Formula	System	Method	Remark	Result
a shorted capacitor of wurtzite Al0.67Sc0.33N (0001) between Al(111) electrodes	6 cation planes thick, ordered alloy with zigzag chains of the rarer cation, fcc Al strained to fit the film, abrupt single-domain model	PBEsol on r2SCAN+rVV10 geometries	the same calculation in r2SCAN+rVV10 missed its lab check; the film is so thin that its interfaces distort its middle; an electrode reconstructed; includes any change in the interface's bonding	n-type SBH difference between polarization states (away from minus toward the electrode) -0.17 eV
wurtzite Al₀.₆₇Sc₀.₃₃N(0001) capacitor with short-circuited W(110) electrodes	8-cation-layer monodomain film, minority cations ordered in zigzag chains, sharp interfaces, bcc W electrodes strained to the film lattice	TASK on r2SCAN+rVV10 geometries	the same calculation in r2SCAN+rVV10 missed its lab check; includes any change in the interface's bonding	n-type SBH difference between polarization states (away from minus toward the electrode) -0.55 eV
a shorted capacitor of wurtzite AlN (0001) between RuAl(110) electrodes	8 cation planes thick, CsCl-type RuAl strained to fit the film, abrupt single-domain model	RPBE on r2SCAN+rVV10 geometries	the same calculation in r2SCAN+rVV10 missed its lab check; the electrode is strained by up to 6.2%; an electrode reconstructed; includes any change in the interface's bonding	n-type SBH difference between polarization states (away from minus toward the electrode) -0.31 eV
short-circuited capacitor of tetragonal P4mm KNbO₃(001) with TiN(001) electrodes	17 cation planes thick, ending in NbO2, rock-salt TiN strained to fit the film, abrupt single-domain model	r2SCAN+rVV10	this method missed its lab check; the electrode is strained by up to 6.0%; sensitive to the k-mesh; carriers spilled into the film in r2SCAN+rVV10, so barriers and fields reflect a pinned band edge, not the interface; includes any change in the interface's bonding	n-type SBH difference between polarization states (away from minus toward the electrode) 0.03 eV; electron barrier change ΔΦn upon switching, scaled to the thick-film limit (polarization away from the electrode minus toward it) 0.03 eV; λ_eff 0.004 Å
short-circuited thin-film capacitor of (001)-oriented P4mm KNbO₃ contacted by the NiO₂ planes of two LaNiO₃(001) electrodes	17-cation-layer film, KO termination, LaNiO₃ (cubic perovskite) strained to the film lattice, abrupt monodomain model	spin-polarized r2SCAN+rVV10 on geometries relaxed without spin	the same calculation in r2SCAN+rVV10 missed its lab check; sensitive to spin; carriers spilled into the film in r2SCAN+rVV10, so barriers and fields reflect a pinned band edge, not the interface; includes any change in the interface's bonding	n-type SBH difference between polarization states (away from minus toward the electrode) 0.40 eV
shorted metal-ferroelectric-metal structure of Pca2_1 Hf₀.₅Zr₀.₅O₂(001) with Ti-terminated TiN(111) as top and bottom electrodes	8 cation planes thick, ordered alloy, rock-salt TiN strained to fit the film, abrupt single-domain model, polarization counted from cubic fluorite, with 1 O added for each outermost cation at its top interface, at the top electrode	PBEsol on r2SCAN+rVV10 geometries	the same calculation in r2SCAN+rVV10 missed its lab check; a band edge is near the Fermi level in r2SCAN+rVV10, so carriers may spill into the film; includes any change in the interface's bonding	n-type SBH difference between polarization states (away from minus toward the electrode) 1.02 eV
a shorted capacitor of tetragonal (P4mm) PbZr0.5Ti0.5O3 (001) between NbO2-ended SrNbO3(001) electrodes	17 cation planes thick, ending in PbO, ordered alloy, cubic perovskite SrNbO3 strained to fit the film, abrupt single-domain model	TASK on r2SCAN+rVV10 geometries	the same calculation in r2SCAN+rVV10 missed its lab check; sensitive to spin; carriers spilled into the film in r2SCAN+rVV10, so barriers and fields reflect a pinned band edge, not the interface; includes any change in the interface's bonding	n-type SBH difference between polarization states (away from minus toward the electrode) 0.61 eV
wurtzite Al₀.₆₇Sc₀.₃₃N(0001) capacitor with short-circuited Pt(111) electrodes	8-cation-layer monodomain film, zigzag-chain ordering of the minority cation, abrupt interfaces, face-centered cubic platinum strained to match	spin-polarized r2SCAN+rVV10 on geometries relaxed without spin	the same calculation in r2SCAN+rVV10 missed its lab check; includes any change in the interface's bonding	n-type SBH difference between polarization states (away from minus toward the electrode) -0.35 eV
short-circuited TiN(111)/wz-Zn₀.₆₇Mg₀.₃₃O(0001)/TiN(111) heterostructure with each electrode terminated by its Ti plane	single-domain film of 8 cation layers, zigzag-chain ordering of the minority cation, NaCl-type TiN coherently strained to the film	spin-polarized r2SCAN+rVV10 on geometries relaxed without spin	the same calculation in r2SCAN+rVV10 missed its lab check; the electrode is strained by up to 6.1%; an interface reacted; carriers spilled into the film in r2SCAN+rVV10, so barriers and fields reflect a pinned band edge, not the interface; includes any change in the interface's bonding	n-type SBH difference between polarization states (away from minus toward the electrode) -1.61 eV
a shorted capacitor of tetragonal (P4mm) PbTiO3 (001) between Pt(001) electrodes	17 cation planes thick, ending in TiO2, fcc Pt strained to fit the film, abrupt single-domain model, with Zr in place of all the outermost cations at its top interface, at the bottom electrode	RPBE on r2SCAN+rVV10 geometries	the same calculation in r2SCAN+rVV10 missed its lab check; a band edge is near the Fermi level in r2SCAN+rVV10, so carriers may spill into the film; includes any change in the interface's bonding	n-type SBH difference between polarization states (away from minus toward the electrode) 0.51 eV
a shorted capacitor of tetragonal (P4mm) BaTiO3 (001) between Ru-ended RuAl(001) electrodes	17 cation planes thick, ending in BaO, CsCl-type RuAl strained to fit the film, abrupt single-domain model	LDA on r2SCAN+rVV10 geometries	the same calculation in r2SCAN+rVV10 missed its lab check; the electrode is strained by up to 5.9%; carriers spilled into the film in r2SCAN+rVV10, so barriers and fields reflect a pinned band edge, not the interface; includes any change in the interface's bonding	n-type SBH difference between polarization states (away from minus toward the electrode) 0.17 eV
short-circuited TaN(111)/wz-ZnO(0001)/TaN(111) heterostructure with each electrode terminated by its N plane	tFE = 8 cation layers, TaN (rock salt) strained to the FE, abrupt interfaces, single domain	r2SCAN+rVV10	this method missed its lab check; an electrode reconstructed; sensitive to the k-mesh; carriers spilled into the film in r2SCAN+rVV10, so barriers and fields reflect a pinned band edge, not the interface; includes any change in the interface's bonding	n-type SBH difference between polarization states (away from minus toward the electrode) -0.70 eV; electron barrier change ΔΦn upon switching, scaled to the thick-film limit (polarization away from the electrode minus toward it) -0.68 eV; λ_eff -0.035 Å
short-circuited capacitor of tetragonal P4mm KNbO₃(001) with TiC(001) electrodes	17 cation planes thick, ending in KO, rock-salt TiC strained to fit the film, abrupt single-domain model	r2SCAN+rVV10	this method missed its lab check; the electrode is strained by up to 8.1%; sensitive to the k-mesh; carriers spilled into the film in r2SCAN+rVV10, so barriers and fields reflect a pinned band edge, not the interface; includes any change in the interface's bonding	n-type SBH difference between polarization states (away from minus toward the electrode) 0.75 eV; electron barrier change ΔΦn upon switching, scaled to the thick-film limit (polarization away from the electrode minus toward it) 1.66 eV; λ_eff 0.195 Å
shorted metal-ferroelectric-metal structure of Pca2_1 HfO₂(001) with N-terminated VN(111) as top and bottom electrodes	tFE = 8 cation layers, B1-VN strained to the FE lattice, abrupt monodomain model, P vs. cubic fluorite	RPBE on r2SCAN+rVV10 geometries	the same calculation in r2SCAN+rVV10 missed its lab check; an electrode reconstructed; includes any change in the interface's bonding	n-type SBH difference between polarization states (away from minus toward the electrode) -1.47 eV
MFM capacitor at V = 0 (film: Pca21 Hf₀.₅Zr₀.₅O₂ (111), both electrodes: Ru (0001))	6 cation planes thick, ordered alloy, hcp Ru strained to fit the film, abrupt single-domain model, polarization counted from cubic fluorite, with Ta in place of all the outermost cations and 1/2 O added for each outermost cation at its top interface, at the top electrode	PBEsol on r2SCAN+rVV10 geometries	the same calculation in r2SCAN+rVV10 missed its lab check; includes any change in the interface's bonding	n-type SBH difference between polarization states (away from minus toward the electrode) -0.09 eV
shorted capacitor of wurtzite Al0.67Sc0.33N (0001) on Pt(111) and under Ti-ended TiN(111)	8 cation planes thick, ordered alloy with zigzag chains of the rarer cation, fcc Pt and rock-salt TiN strained to fit the film, abrupt single-domain model, at the top electrode	RPBE on r2SCAN+rVV10 geometries	the same calculation in r2SCAN+rVV10 missed its lab check; the top electrode is strained by up to 5.6%; includes any change in the interface's bonding	n-type SBH difference between polarization states (away from minus toward the electrode) -0.94 eV
MFM capacitor at V = 0 (film: Pca21 Hf₀.₅Zr₀.₅O₂ (001), both electrodes: Mo (110))	8 cation planes thick, ordered alloy, bcc Mo strained to fit the film, abrupt single-domain model, polarization counted from cubic fluorite, with Al in place of all the outermost cations and 1/2 O removed for each outermost cation at its top interface, at the top electrode	RPBE on r2SCAN+rVV10 geometries	the same calculation in r2SCAN+rVV10 missed its lab check; includes any change in the interface's bonding	n-type SBH difference between polarization states (away from minus toward the electrode) 1.64 eV
wurtzite AlN(0001) capacitor with short-circuited Ni(111) electrodes	single-domain film of 8 cation layers, abrupt interfaces, fcc-Ni coherently strained to the film	LDA on r2SCAN+rVV10 geometries	the same calculation in r2SCAN+rVV10 missed its lab check; includes any change in the interface's bonding	n-type SBH difference between polarization states (away from minus toward the electrode) -0.20 eV
shorted metal-ferroelectric-metal structure of Pca2_1 ZrO₂(111) with W-terminated WN(0001) as top and bottom electrodes	monodomain ferroelectric 6 cation layers thick, NiAs-phase WN strained to be commensurate with it, sharp interfaces, zero of polarization at cubic fluorite	PBEsol with a finer k-mesh on r2SCAN+rVV10 geometries	the same calculation in r2SCAN+rVV10 missed its lab check; includes any change in the interface's bonding	n-type SBH difference between polarization states (away from minus toward the electrode) -0.53 eV
(001)-oriented ferroelectric PbTiO₃ film (P4mm) sandwiched between short-circuited rhodium-terminated RhAl(001) electrodes	16 cation planes thick, ending in TiO2 below and PbO above, CsCl-type RhAl strained to fit the film, abrupt single-domain model, at the bottom electrode	PBEsol on r2SCAN+rVV10 geometries	the same calculation in r2SCAN+rVV10 missed its lab check; the electrode is strained by up to 7.8%; carriers spilled into the film in r2SCAN+rVV10, so barriers and fields reflect a pinned band edge, not the interface; includes any change in the interface's bonding	n-type SBH difference between polarization states (away from minus toward the electrode) 1.15 eV
a shorted capacitor of polar (Pca21) ZrO2 (001) between NiO2-ended LaNiO3(001) electrodes	8 cation planes thick, cubic perovskite LaNiO3 strained to fit the film, abrupt single-domain model, polarization counted from cubic fluorite	LDA on r2SCAN+rVV10 geometries	the same calculation in r2SCAN+rVV10 missed its lab check; the electrode is strained by up to 5.7%; an electrode reconstructed; carriers spilled into the film in r2SCAN+rVV10, so barriers and fields reflect a pinned band edge, not the interface; includes any change in the interface's bonding	n-type SBH difference between polarization states (away from minus toward the electrode) 0.21 eV
a shorted capacitor of wurtzite Ga0.67Sc0.33N (0001) between Nb-ended NbN(111) electrodes	8 cation planes thick, ordered alloy with zigzag chains of the rarer cation, rock-salt NbN strained to fit the film, abrupt single-domain model	PBEsol on r2SCAN+rVV10 geometries	the same calculation in r2SCAN+rVV10 missed its lab check; the electrode is strained by up to 6.2%; includes any change in the interface's bonding	n-type SBH difference between polarization states (away from minus toward the electrode) 0.17 eV
a shorted capacitor of tetragonal (P4mm) BaTiO3 (001) between SrO-ended SrRuO3(001) electrodes	17 cation planes thick, ending in TiO2, cubic perovskite SrRuO3 strained to fit the film, abrupt single-domain model, with Zr in place of all the outermost cations at its top interface, at the bottom electrode	RPBE on r2SCAN+rVV10 geometries	the same calculation in r2SCAN+rVV10 missed its lab check; a band edge is near the Fermi level in r2SCAN+rVV10, so carriers may spill into the film; includes any change in the interface's bonding	n-type SBH difference between polarization states (away from minus toward the electrode) 0.86 eV
short-circuited TiN(111)/wz-AlN(0001)/TiN(111) heterostructure with each electrode terminated by its Ti plane	tFE = 6 cation layers, TiN (rock salt) strained to the FE, abrupt interfaces, single domain	PBEsol on r2SCAN+rVV10 geometries	the same calculation in r2SCAN+rVV10 missed its lab check; the film is so thin that its interfaces distort its middle; sensitive to spin; includes any change in the interface's bonding	n-type SBH difference between polarization states (away from minus toward the electrode) -0.22 eV
tetragonal KNbO₃(001) thin film (space group P4mm) with iridium (001) top and bottom electrodes shorted together	17 cation planes thick, ending in NbO2, fcc Ir strained to fit the film, abrupt single-domain model	RPBE on r2SCAN+rVV10 geometries	the same calculation in r2SCAN+rVV10 missed its lab check; sensitive to the k-mesh; carriers spilled into the film in r2SCAN+rVV10, so barriers and fields reflect a pinned band edge, not the interface; includes any change in the interface's bonding	n-type SBH difference between polarization states (away from minus toward the electrode) 0.67 eV
shorted metal-ferroelectric-metal structure of Pca2_1 HfO₂(111) with Mo-terminated MoN(0001) as top and bottom electrodes	monodomain ferroelectric 6 cation layers thick, NiAs-phase MoN strained to be commensurate with it, sharp interfaces, zero of polarization at cubic fluorite	RPBE on r2SCAN+rVV10 geometries	the same calculation in r2SCAN+rVV10 missed its lab check; the electrode is strained by up to 5.9%; includes any change in the interface's bonding	n-type SBH difference between polarization states (away from minus toward the electrode) 0.10 eV
tetragonal BaTiO₃(001) thin film (space group P4mm) with platinum (001) top and bottom electrodes shorted together	21 cation planes thick, ending in BaO, fcc Pt strained to fit the film, abrupt single-domain model	PBEsol with a finer k-mesh on r2SCAN+rVV10 geometries	the same calculation in r2SCAN+rVV10 missed its lab check; includes any change in the interface's bonding	n-type SBH difference between polarization states (away from minus toward the electrode) -0.45 eV
(001)-oriented ferroelectric PbTiO₃ film (P4mm) sandwiched between short-circuited nickel-terminated NiAl(001) electrodes	17 cation planes with PbO outermost, NiAl (structure type CsCl) strained to the film's in-plane cell, sharp-interface monodomain model	LDA on r2SCAN+rVV10 geometries	the same calculation in r2SCAN+rVV10 missed its lab check; a band edge may be pinned at the Fermi level; includes any change in the interface's bonding	n-type SBH difference between polarization states (away from minus toward the electrode) 0.65 eV
short-circuited thin-film capacitor of (001)-oriented P4mm PbTiO₃ contacted by the RuO₂ planes of two SrRuO₃(001) electrodes	21-cation-layer film, PbO termination, SrRuO₃ (cubic perovskite) strained to the film lattice, abrupt monodomain model	TASK on r2SCAN+rVV10 geometries	the same calculation in r2SCAN+rVV10 missed its lab check; carriers spilled into the film in r2SCAN+rVV10, so barriers and fields reflect a pinned band edge, not the interface; includes any change in the interface's bonding	n-type SBH difference between polarization states (away from minus toward the electrode) 1.60 eV
shorted metal-ferroelectric-metal structure of Pca2_1 ZrO₂(001) with Ta-terminated TaN(111) as top and bottom electrodes	tFE = 8 cation layers, B1-TaN strained to the FE lattice, abrupt monodomain model, P vs. cubic fluorite	RPBE on r2SCAN+rVV10 geometries	the same calculation in r2SCAN+rVV10 missed its lab check; an electrode reconstructed; includes any change in the interface's bonding	n-type SBH difference between polarization states (away from minus toward the electrode) -0.54 eV
RuAl(110)/w-GaN(0001)/RuAl(110) heterostructure under short-circuit boundary conditions	tFE = 8 cation layers, RuAl (CsCl type) strained to match the FE, single domain, abrupt metal/FE interfaces	spin-polarized r2SCAN+rVV10 on geometries relaxed without spin	the same calculation in r2SCAN+rVV10 missed its lab check; the electrode is strained by up to 7.6%; includes any change in the interface's bonding	n-type SBH difference between polarization states (away from minus toward the electrode) -0.43 eV
wurtzite Al₀.₇₅Sc₀.₂₅N(0001) capacitor with short-circuited Mo(110) electrodes	8-cation-layer monodomain film, minority cations ordered in zigzag chains, sharp interfaces, bcc Mo electrodes strained to the film lattice	PBEsol with a finer k-mesh on r2SCAN+rVV10 geometries	the same calculation in r2SCAN+rVV10 missed its lab check; the electrode is strained by up to 6.3%; includes any change in the interface's bonding	n-type SBH difference between polarization states (away from minus toward the electrode) -0.72 eV